First-principles data

intermediate in the aqueous cleavage of the Si-Si bond of Si(SiH3)(OH)2-SiH3 (a cluster model of silicon) by HF with H3O⁺, 3 further explicit waters, etchant at 1 mol/L, its parts already together, associative path; at this point: adduct | ωB97M-V/SMD//B3LYP-D4 | Si(central)–Si(leaving) Wiberg index 0.78 | IAO atomic charge at the Si centre 1.23 e | IAO partial charge of the leaving silicon atom 0.14 e | WBI of the newly formed Si–F bond 0.41